{"compound": "YLa3P4", "space_group": "P2/c", "method": "r2SCAN+rVV10", "NN Y–P separation [angstrom]": 2.91, "NN La–P separation [angstrom]": 2.97}
{"compound": "WTa", "space_group": "Cmmm", "method": "r2SCAN meta-GGA", "NN Ta–W separation [angstrom]": 2.78}
{"compound": "Ni4TmP2", "space_group": "P42/mnm", "method": "r2SCAN meta-GGA", "ρ × λ (worst axis) [×10⁻¹⁶ Ω m²]": 19.5}
{"compound": "Rh5MnTi6", "space_group": "Cmmm", "method": "r2SCAN meta-GGA", "heat of formation [eV atom⁻¹]": -0.70}